DFT-PBEsol gives an isolated sheet of TiSSe an average in-plane Young's modulus Y_2D of 75.55 N/m.
PET-MAD-S 1.6+D3(BJ) (machine-learned potential) gives a sheet of YI3 an average in-plane Young's modulus Y_2D of 14.21 N/m.
PET-MAD-S 1.6 (machine-learned potential) predicts that an isolated sheet of Sc2Te3 has an average in-plane Young's modulus Y_2D of 71.23 N/m.
GFN1-xTB (tight binding) gives a sheet of MoSSe an average in-plane Young's modulus Y_2D of 76.28 N/m.